Simulation summary

r²SCAN+rVV10 predicts that (Mg, Ge)-codoped w-GaN with Mg on 16.7% and Ge on 16.7% of cation sites (zero pressure, one Ga32Mg8Ge8N48 SQS) has an effective coordination number of N of 3.9 and a mean bond length of N of 1.941 Å. r²SCAN+rVV10 predicts that rock-salt Al0.83Sc0.17N doped with 2.08 at.% In (cation basis) (zero pressure, one Al39Sc8InN48 SQS) has an effective coordination number of N of 5.8 and a mean bond length of N of 2.063 Å.